DFT results

Calculations on an O atom (neighbours Zn at 1.84 Å (which has 4 O), Zn at 1.87 Å (4 O), In at 2.11 Å (5 O)) in low-density a-InGaZnO4 (ρ = 5.53 g/cm³) (quenched structure 3, no defects, broadening of 1 eV, energy axis shifted so the ZnO peak matches experiment) with LAK with a full core hole on r2SCAN geometries (remark: not checked against measurements; a learned potential made the glass) yield a cross section at the 1st of 5 maxima in the O K-edge NEXAFS spectrum of 0.78 Mb, an absolute height of the 2nd of 5 peaks in the oxygen K-edge absorption spectrum of 0.90 Mb, an O K-edge absorption cross section at the 3rd of 5 peaks of 0.62 Mb, an O K-edge XAS intensity at the top of peak 4 of 5 (as a cross section) of 0.42 Mb and an O K-edge XAS intensity at the top of peak 5 of 5 (as a cross section) of 0.48 Mb.